According to DFT (PBE), a (100)-oriented ε-SnAg3 surface (Pmmn) (4.9 Å slab) has a near-Fermi-level density of states (DOS, window half-width ≈ 0.2 eV) of 0.538 states/eV per atom.

At the PET-MAD-S 1.6 (machine-learned potential) level, NbW3C4 (Pm-3m) shows a formation energy of 0.02 eV/atom.

According to DFT (PBE), TiCo (Pm-3m) (remark: doubtful) has a near-Fermi-level density of states (DOS, window half-width ≈ 0.2 eV) of 1.368 states/eV per atom and a ⟨vF⟩ of 3.229 10⁵ m/s.

At the DFT (PBE) level, a (100)-oriented zirconium germanate surface (I-4m2) (7.6 Å slab) shows a calculated energy gap of 2.84 eV.

At the DFT (PBEsol) level, a neutral Si vacancy (V_{Si}) (site 1 of 2) in SnSi3O8 (Immm) (36-atom supercell) (remark: doubtful: the moment doesn't fit the electron count, so bands are partly filled on this k-mesh) shows a total spin moment per cell of 3.852 μB and a highest spin moment of any atom of 0.485 μB.

At the RPBE level, Pt2NiPdSi4 (Pm) shows a formation energy of -0.53 eV/atom.

At the revTPSS level, a neutral Ca vacancy (V_{Ca}) in cubic Laves phase Al2Ca (24-atom supercell) shows a near-Fermi-level density of states (DOS, window half-width ≈ 0.4 eV) of 0.538 states/eV per atom.

According to DFT (PBE), a two-dimensional crystal of SbNbS4 (P2/m) (3-layer stack) has a workfunction of 5.61 eV.

At the DFT (PBEsol) level, a (0001)-oriented Cu3InO2 surface (R-3m) (6.5 Å slab) shows a valence band maximum below the vacuum level of 4.80 eV.

At the DFT (PBE) level, the (100) surface of CaGa3Si (I4mm) (9.0 Å film) shows a near-Fermi-level density of states (DOS, window half-width ≈ 0.2 eV) of 0.281 states/eV per atom.

According to DFT (PBE), IrLaGe3 (I4mm) has a formation energy of -0.72 eV/atom.

At the DFT (PBE) level, Co2VZrSi2 (Pmn21) shows a density of 6.502 g/cm^3, an average nearest-neighbor distance of 2.393 Å, a lattice constant a of 3.695 Å, a cell parameter along the b axis of 6.226 Å, a lattice parameter c of 7.019 Å and an average distance d_avg from Zr to the 11 nearest atoms of 2.765 Å.